w-aluminum nitride, N self-interstitial, charge +1, spin 1, about Cs symmetry, nucleus: Al with 4 N at 1.87 to 1.90 Å, 4.46 Å from the atom with the most spin, mean of 2 alike | HSE06 (remark: the isotropic part lacks core polarization) | aluminum-27 A-tensor principal value closest to zero: 2.39 MHz | intermediate-magnitude principal component of A(²⁷Al): 2.46 MHz | largest-magnitude principal value of the ²⁷Al hyperfine tensor: 3.94 MHz